{"compound": "quartz-type BeF₂", "space_group": "P3₁21", "method": "DFT (PBE)", "cell parameter a [Å]": 4.845, "c [Å]": 5.299, "lab value": "a = 4.75, c = 5.188 Å (quartz type)"}
{"compound": "cotunnite-type CaH2", "space_group": "Pnma", "system": "neutral H vacancy (4-fold site), 24-atom cell", "method": "revPBE", "remark": "doubtful", "total spin magnetic moment of the cell [Bohr magnetons]": 0.000, "maximum local spin moment [Bohr magnetons]": 0.000}
{"compound": "Hf₃SSe₅", "space_group": "P3m1", "system": "neutral S vacancy, 36-atom cell, from the pure elements", "method": "DFT (PBE)", "remark": "doubtful: it includes the strain energy of another functional's geometry", "E_f [eV]": 4.18}
{"compound": "BiCuSeO", "space_group": "P4/nmm", "system": "H on the O site, 1 in 8", "method": "DFT (PBE)", "computed maximum gap around the Fermi energy [eV]": 0.303, "computed gap between the highest occupied and lowest unoccupied levels [eV]": 0.000, "lab value": "undoped BiCuSeO (ZrSiCuAs type, P4/nmm): band gap = 0.8 eV (indirect)"}
{"compound": "TaMoSe₄", "space_group": "P6̄m2", "system": "As on the Se site (next to 3 Ta), 1 in 16", "method": "optB86b-vdW", "density of states within about 0.4 eV of the Fermi energy [states/eV per atom]": 0.385}
{"compound": "GaAl₂BN₄", "space_group": "Pm", "system": "neutral Ga vacancy, 32-atom cell, from the pure elements", "method": "r²SCAN+rVV10", "E_f [eV]": 6.55}
{"compound": "Rb2KFeF6", "space_group": "Fm-3m", "method": "DFT (PBEsol)", "remark": "doubtful", "computed gap between the highest occupied and lowest unoccupied levels [eV]": 1.621}
{"compound": "Ga₂Al₃Sb₅", "space_group": "Cm", "system": "(112̄0) surface plane, 4.3 Å film", "method": "PET-MAD-S 1.6 (machine-learned potential)", "E_surf [J/m^2]": 0.53}
{"compound": "delta′-NbN", "space_group": "P63/mmc", "system": "(10-10) surface, 5.2 Å film", "method": "DFT (PBEsol)", "density of states within about 0.2 eV of the Fermi energy [states/eV per atom]": 0.780}
{"compound": "K", "space_group": "Im-3m", "system": "(110) surface, 14.8 Å film", "method": "DFT (PBEsol)", "density of states within about 0.2 eV of the Fermi energy [states/eV per atom]": 0.801}
{"compound": "TiMoS₂Se₂", "space_group": "P3m1", "method": "DFT-LDA", "density of states within about 0.4 eV of the Fermi energy [states/eV per atom]": 0.285}
{"compound": "tetragonal SrSi₂", "method": "PW91", "density of states within about 0.4 eV of the Fermi energy [states/eV per atom]": 0.302}
{"compound": "WSe₂", "space_group": "P6₃/mmc", "system": "Ga on the W site, under -4.5% of biaxial strain in the (0001) plane, 1 in 8", "method": "GFN1-xTB (tight binding)", "computed gap between the highest occupied and lowest unoccupied levels [eV]": 0.000}
{"compound": "orthorhombic NiGe", "space_group": "Pnma", "system": "(100) surface, 10.7 Å film", "method": "DFT-LDA", "work function Φ [eV]": 4.66}
{"compound": "face-centered cubic Pt", "system": "(111) surface plane, 16.0 Å film", "method": "DFT (PBEsol)", "density of states within about 0.2 eV of the Fermi energy [states/eV per atom]": 1.966}
{"compound": "Ag₂InGaS₄", "space_group": "I4̄", "system": "neutral Ag vacancy (site 2 of 2), 32-atom cell, from the pure elements", "method": "PET-OMat-S+D3(BJ) (machine-learned potential)", "E_f [eV]": 0.65}